ordered In0.8Al0.2P0.6As0.4 in #160, (11-20) slab, 8.3 Å film by DFT (PBEsol) → E_vac − E_VBM 5.22 eV
BiSbTe3 in #8, isolated sheet, 1 layer by DFT-LDA → E_vac − E_VBM 5.11 eV
In4AlP2As3 in I-4m2, (100) surface, 8.4 Å film by r2SCAN+D3(BJ) → E_vac − E_VBM 5.31 eV
TiSnF8 in #65, isolated sheet, 1 layer by PBE+D3(BJ) → E_vac − E_VBM 10.71 eV
LiGaAsI in R3m, (11-20) surface, 12.4 Å film by DFT (r2SCAN) → E_vac − E_VBM 5.24 eV
HfSn3S6Se2, isolated sheet by WC → E_vac − E_VBM 6.30 eV
SnSSe in #12, isolated sheet, 1 layer by DFT-LDA → E_vac − E_VBM 6.30 eV
indium monoselenide (InSe) in #58, (001) slab, 4.1 Å film by PBEsol+D3(BJ) → E_vac − E_VBM 5.38 eV